* InSiTe$_{3}$(10-13) slab (P-31m), Te termination above Te, SiTe, In, Te and Te: r2SCAN+rVV10 mean in-plane tensile surface stress 0.2 N/m
* BaPd(001) slab (Cmcm), a half-occupied layer of BaPd termination above BaPd: DFT-r2SCAN mean in-plane tensile surface stress 0.5 N/m
* NbSi (Cmcm), (001) surface, ending in NbSi over NbSi: DFT-r2SCAN mean in-plane tensile surface stress 1.9 N/m
* fluorite-type CuAl$_{2}$(111) slab (Fm-3m), Al termination above Cu: DFT-r2SCAN mean in-plane tensile surface stress 0.4 N/m
* maricite-type AgMgVO$_{4}$(100) slab, a half-occupied layer of Mg termination above 3 O: DFT-r2SCAN mean in-plane tensile surface stress -0.6 N/m
* La$_{4}$SnBi$_{2}$(001) slab (I-42d), a half-occupied layer of Bi termination above 2 La: r2SCAN+rVV10 mean in-plane tensile surface stress 0.5 N/m
* L21 Ni$_{2}$ZnGe(100) slab, a half-occupied layer of Ni termination above ZnGe: DFT-r2SCAN mean in-plane tensile surface stress 1.3 N/m
* Ti$_{3}$MoC$_{4}$(01-12) slab (R-3m), a half-occupied layer of C termination above a half-occupied layer of Ti, a half-occupied layer of C and TiMo: DFT-r2SCAN mean in-plane tensile surface stress 1.5 N/m
* TeO2 (C2/c), (110) surface, ending in O over Te: r2SCAN+rVV10 mean in-plane tensile surface stress 0.3 N/m
* Nd$_{3}$ReO$_{7}$(101) slab (Cmcm), a half-occupied layer of O termination above O and O: DFT-r2SCAN (remark: 4f levels left out) mean in-plane tensile surface stress 0.8 N/m
* Pr$_{3}$Ag$_{4}$Sn$_{4}$(011) slab (Immm), PrAg termination above Sn: DFT-r2SCAN mean in-plane tensile surface stress 0.4 N/m
* full-Heusler Co$_{2}$TiSi(110) slab, Co$_{2}$TiSi termination above Co$_{2}$TiSi: DFT-r2SCAN mean in-plane tensile surface stress 4.2 N/m
* LaRh2Ga2 (P4/nmm), (112) surface, ending in RhGa over La2Rh2Ga2: DFT-r2SCAN mean in-plane tensile surface stress 1.2 N/m
* Sr3Ni4Ge4 (Immm), (100) surface, ending in Sr3Ni4Ge4 over Sr3Ni4Ge4: DFT-r2SCAN mean in-plane tensile surface stress 0.8 N/m
* BaSF(110) slab (C2/m), Ba termination above F: DFT-r2SCAN mean in-plane tensile surface stress 0.2 N/m
* W$_{2}$C(10-10) slab (P-31m), a half-occupied layer of W$_{2}$C termination above W$_{2}$C: DFT-r2SCAN mean in-plane tensile surface stress 1.6 N/m